* monoclinic Sr2Ag2SeTeF2 in Cm: GGA-PBEsol compression modulus 56 GPa